r2SCAN predicts that ScIrPdGa [F-43m] has an energy of formation of -0.85 eV/atom. r2SCAN predicts that SrIn₇ [Fm-3m] has an interband ε2 (3 eV) of 5.0 and an interband ε2 (5 eV) of 2.1. r2SCAN+rVV10 predicts that C₁₄H₃₂N₆ [P-1] has an elastic constant (C44) of 10.4 GPa, an elastic constant (C55) of 11.0 GPa, an elastic constant (C66) of 7.6 GPa, an elastic constant (C14) of 0.7 GPa, an elastic constant (C15) of 1.9 GPa and an elastic constant (C16) of 3.3 GPa. r2SCAN predicts that tetragonal GdC₂ has a bulk modulus of 113 GPa.